Computed values

compound	space group	case	theory	remark	result
nucleophilic cleavage of the Si–Br bond in SiH(SiH3)2–Br (a cluster model for Si following a halogen etch) by the F⁻ anion in aqueous media	-	3 additional explicit H₂O, etchant at 1 mol L⁻¹, associative reaction path	PBE0-D3(BJ)/SMD//B3LYP-D4	this method missed its lab check	free energy of the pre-reaction complex with respect to the isolated reactants at 25 °C 37.0 kJ/mol; G(adduct intermediate) − G(separated reactants) at 25 °C -32.6 kJ/mol; Gibbs free energy of the product complex relative to the separated reactants at 25 °C -40.8 kJ/mol
a-In–Ga–Zn–O with cation ratio In:Ga:Zn = 1:4:1	-	In atom (bonded to 5 O; 2.40 Å from the defect) at interstitial H (charge -1; as a hydroxyl; nearest metals Ga at 2.4 Å, In at 2.4 Å, Ga at 2.6 Å, Ga at 2.7 Å and Ga at 3.3 Å)	r²SCAN	such values missed their lab check, which had only other elements; a learned potential made the glass; metals trap two of the electrons, and in HSE06 such forms are almost never as stable as charge +1; includes a lasting rearrangement of the glass	¹¹⁵In NMR quadrupolar coupling parameter C_Q -129 MHz; electric field gradient asymmetry parameter 0.13
rutile SnO2	P42/mnm	C incorporated on the O sublattice, ground-state configuration in each charge state	r²SCAN	the supercell may bias an open shell's anisotropy; not checked against measurements	gradient of formation energy against tensile biaxial strain, (001) plane, charge -1, p-type limit (EF at VBM) -123 meV/%; ∂E_form/∂ε for [100] uniaxial loading with free lateral relaxation, tensile strain positive, charge -1, Fermi energy at the VBM -25 meV/%
a-In–Ga–Zn–O with cation ratio In:Ga:Zn = 3:1:1	-	Zn atom (neighbours O at 1.93, 1.96, 2.02 and 2.12 Å; nearest metal Zn at 3.10 Å; 2.3 Å from the defect) at an O vacancy (charge +2; the missing O was bonded to 2 In and 2 Zn; nearest metals In at 2.0 Å, Zn at 2.3 Å, Zn at 2.3 Å, In at 3.0 Å and Zn at 3.4 Å)	HSE06 on r2SCAN geometries	such values missed their lab check; a learned potential made the glass; includes a lasting rearrangement of the glass	⁶⁷Zn NQCC (C_Q) -23.0 MHz; electric field gradient asymmetry parameter 0.60
the CsCl-type RuSi(110) / 6.7 O atoms per nm² / CsCl-type RuSi(110) junction	-	listed from the bottom up, close-packed rows parallel	r²SCAN	this method missed its lab check; an idealized interface; the parted faces rebuild; a lower structure may exist	lowest work of separation over all cuts 2.15 J m⁻²
InP	F-43m	in tension along [111], other stresses relaxed	r²SCAN	-	energy relative to the unstrained structure at 15% tensile strain 171.9 meV atom⁻¹; energy relative to the unstrained structure at 16.4% tensile strain 198.9 meV atom⁻¹; energy relative to the unstrained structure at 17.5% tensile strain 220.4 meV atom⁻¹; energy relative to the unstrained structure at 18.8% tensile strain 244.3 meV atom⁻¹; energy relative to the unstrained structure at 20% tensile strain 267.2 meV atom⁻¹
O interstitial in amorphous In-Ga-O (In:Ga = 1:1)	-	at a site where it rests at charge 0 as a peroxide ion, with O bonded to In at 2.24 Å, In at 2.39 Å, In at 2.63 Å, and O bonded to In at 2.13 Å, In at 2.17 Å, Ga at 2.34 Å, Fermi level at the conduction band minimum, against ½O2	DD-PBE0	a learned potential made the glass; not checked against measurements, and a related check on crystals missed; one site in one model	defect formation energy E^f[X^q] for q = 0 1.05 eV; defect formation energy E^f[X^q] for q = -2 -1.94 eV
monoclinic (P21/c) Hf0.5Zr0.5O2 with Al on 6.25% of the cation sites and compensating vacancies on 1.56% of the O sites	-	clamped to the polar phase's (111) plane at +2% biaxial strain, in its own lowest orientation, one quasi-random Hf15Zr15Al2O63 cell	r2SCAN+rVV10	-	ECN(O) 3.3; mean interatomic distance from O to its bonded neighbors 2.111 Å
a-In–Ga–Zn–O with cation ratio In:Ga:Zn = 5:1:3	-	O atom (bonded to 2 In, 1 Ga and 1 Zn; 3.37 Å from the defect) at interstitial H (charge -1; as H on metal; nearest metals In at 2.0 Å, In at 2.1 Å, In at 2.3 Å, Zn at 2.8 Å and Ga at 3.4 Å)	HSE06 on r2SCAN geometries	such values missed their lab check; a learned potential made the glass; usually not the lowest form at this charge	electric quadrupole coupling constant C_Q of the O-17 nucleus 3.22 MHz
bare NiAl(110)	-	surface Al atom (bonded to 6 Ni and 4 Al, and to O of the adsorbate; 0.1 Å above the adsorbate-free surface's top heavy atom; one of 2 alike) beside intact adsorbed Cr(CO)6, coverage 1.08 per nm²	PBEsol ΔSCF on r2SCAN+rVV10 geometries	its lab check passed, but had no case like this; at best metastable, as a reacted form is lower	Al 2p3/2 relative binding energy (substrate line set to zero) 0.55 eV
gas-phase dissociative electron attachment e⁻ + RhMe(CO)4 → RhMe(CO)3⁻ + CO	-	-	r2SCAN-D4//ωB97X-D3(BJ)	not checked against measurements	thermodynamic threshold (T = 0 K) -0.45 eV
ferroelectric LiTaO3	R3c	B on Ta's site	HSE	this charge state isn't settled	d_min(B–O), q = +4 1.37 Å; Δr(B) from the lattice site, q = +4 1.46 Å; d_min(B–O), q = +3 1.38 Å; Δr(B) from the lattice site, q = +3 1.42 Å; d_min(B–O), q = -2 1.39 Å; Δr(B) from the lattice site, q = -2 1.06 Å
one W atom on free-standing monolayer 1H-WSe2 with a vacancy of one W and three of its Se neighbours (cut from the upper face)	-	-	r2SCAN+rVV10	not checked against measurements; leaving the opening costs more	through-plane migration barrier across the sheet from the deepest site 1.41 eV
free-standing (110) film of 11 cation layers cut from zinc blende (F-43m) GaN	-	indexed with a = 4.5 Å, b = 4.5 Å, c = 4.5 Å, no adsorbates	r2SCAN+rVV10	this method missed its lab check	deviation of the cation interplanar spacing d_1,2 from its bulk value (planes indexed from the surface, averaged over the two film surfaces) -15.9 %; deviation of the cation interplanar spacing d_2,3 from its bulk value (planes indexed from the surface, averaged over the two film surfaces) 3.9 %; deviation of the cation interplanar spacing d_3,4 from its bulk value (planes indexed from the surface, averaged over the two film surfaces) -1.4 %; deviation of the cation interplanar spacing d_4,5 from its bulk value (planes indexed from the surface, averaged over the two film surfaces) 0.3 %; deviation of the cation interplanar spacing d_5,6 from its bulk value (planes indexed from the surface, averaged over the two film surfaces) -0.2 %
B2 RhAl	Pm-3m	-	RPBE//rev-vdW-DF2	-	ΔfH at T = 298 K within the harmonic approximation -1.061 eV per atom
N-doped amorphous In-Zn-O (one N_O, In:Zn = 1:3)	-	EF at the conduction band edge, referenced to half the total energies of N2 and O2	DD-PBE0	a learned potential made the glass; not checked against measurements, and a related check on crystals missed	SD of E_form over sites (charge state +1) 0.53 eV; SD of E_form over sites (charge state -1) 0.24 eV
clean Si(100) surface with the p(2×2) buckled-dimer reconstruction	-	one impact of a neutral 12 eV H atom, incident along the normal, aimed at a point 0.1 Å from the middle of the widest gap between the top atoms, on a line that passes 2.00 Å from Si 1.4 Å below the top and 0.10 Å from Si 2.7 Å below the top, slab at 0 K, depths below the host's highest atom, negative above it	r2SCAN molecular dynamics	one trajectory, not a mean	projectile kinetic energy at 7.9 fs 10.40 eV; projectile kinetic energy at 9.2 fs 10.69 eV; projectile kinetic energy at 12 fs 10.55 eV; projectile kinetic energy at 13.4 fs 10.61 eV; projectile kinetic energy at 14.8 fs 10.57 eV; projectile kinetic energy at 17.7 fs 10.27 eV
amorphous gallium zinc oxide with an atomic Ga:Zn ratio of 1:5	-	O atom (bonded to 4 Zn; 3.17 Å from the defect) at interstitial H (charge -1; as a hydroxyl; nearest metals Zn at 2.4 Å, Zn at 2.4 Å, Zn at 2.6 Å, Zn at 2.6 Å and Zn at 3.3 Å)	r²SCAN	not checked against measurements; a learned potential made the glass; it may ionize in a larger cell; metals trap two of the electrons, and in HSE06 such forms are almost never as stable as charge +1; includes a lasting rearrangement of the glass; without the cell's charged background, about 0.2 eV higher per unit of positive charge; with the core hole its sign may differ	ΔEB(O 1s, initial state) with respect to the pristine-film O average -0.03 eV; initial-state ΔBE(O 1s) vs. the same atom without the defect -0.12 eV
a-In–Ga–Zn–O with cation ratio In:Ga:Zn = 2:2:1	-	In atom (bonded to 5 O; 2.68 Å from the defect) at interstitial H (charge -1; as a hydroxyl; nearest metals Ga at 2.5 Å, In at 2.7 Å, Ga at 3.2 Å, In at 3.2 Å and Ga at 3.5 Å)	r²SCAN	not checked against measurements; a learned potential made the glass; it may ionize in a larger cell; metals trap two of the electrons, and in HSE06 such forms are almost never as stable as charge +1; includes a lasting rearrangement of the glass; without the cell's charged background, about 0.2 eV higher per unit of positive charge; with the core hole its sign may differ	ΔEB(In 1s, initial state) with respect to the pristine-film In average 0.20 eV; initial-state ΔBE(In 1s) vs. the same atom without the defect 0.00 eV
the aqueous cleavage of the Si-C bond of Si(OSiH3)(OH)2-CH3 (a cluster model of a low-k organosilicate) by OH⁻	-	3 further explicit waters, etchant at 1 mol/L, associative path	r2SCAN-D4/SMD//B3LYP-D4	this method missed its lab check; the change with temperature is unreliable; B3LYP-D4 and ωB97M-V disagree, so the saddle may be misplaced	log10(k_Eyring/s⁻¹) per bond at 80 °C with 1 mol/L etchant -6.6
CuCl2(001)	-	reaction Cu(NMe3)* + 2 Cl* → Cu vacancy + CuCl2(NMe3)(g) at a top Cu atom (originally bonded to 4 Cl), 1.67 nm² cell	r2SCAN+rVV10	not checked against measurements; a lower magnetic state may exist; a state may be metastable	desorption energy of the etching product 2.42 eV
5-atom W cluster on θ-TaN(0001) with a full layer of NH in the sites of the next N	-	most stable cluster geometry obtained, surface reaction not included	r2SCAN+rVV10	this method missed its lab check; a larger cell may hold a lower, longer shape; rests on an intact structure that is metastable against reacting with the surface; the program warned about an electronic state; the slab's magnetism may be an artefact; an idealized termination	average adatom–adatom binding energy per atom of the cluster, isolated-adatom reference (positive = attractive) 0.87 eV; energy required to detach a single atom from the cluster onto the bare surface as an isolated adatom 0.81 eV; formation energy per atom relative to the bulk metal 3.13 eV; energy released per atom on forming the adsorbed cluster from free gas-phase atoms (positive if exothermic) 5.23 eV; fragmentation energy into adsorbed clusters of 3 and 2 atoms 1.94 eV
one Ir atom on free-standing monolayer 1T-TiS2 with two S vacancies, one in each face and as close as they can be	-	-	rev-vdW-DF2 on r2SCAN+rVV10 geometries	the same calculation in r2SCAN+rVV10 missed its lab check; includes a lasting relaxation of the sheet; the empty opening is metastable	E_bind at the most favourable binding site, free-atom reference, positive when bound 6.61 eV; saddle-point energy for permeation relative to the free atom -5.58 eV; energy at the most stable site relative to an adatom on the pristine sheet -0.81 eV; ETS for penetration vs. adatom on the pristine sheet 0.21 eV
OH-terminated amorphous TiO2 (4.1 OH nm⁻²)	-	reaction [C4H10O3P]* + Ru(tmm)(CO)3 → [C4H10O3P]Ru(tmm)(CO)2* + CO (Ru(tmm)(CO)3 = tricarbonyl(trimethylenemethane)ruthenium) at a full inhibitor layer of butylphosphonic acid (bound by BuPO3H2 + OH* → PC4H10O3* + H2O; 3.4 per nm²), less one molecule per cell,, supercell area 1.46 nm², p_gas = 10 Pa	transition-state theory on r2SCAN+rVV10	not checked against measurements; a lower path may exist; a spectator ligand has slipped on or left its metal; from a constrained structure, not a true saddle; one patch of a glass that a learned potential made; the constraint may raise the top; the reference layer relaxed to a lower form; the true top may be higher; with estimated vibrations	log10 of the net turnover frequency in s⁻¹ at 150 °C, neglecting competing reactions -18.3; log10 of the net turnover frequency in s⁻¹ at 250 °C, neglecting competing reactions -15.0; log10 of the net turnover frequency in s⁻¹ at 350 °C, neglecting competing reactions -12.7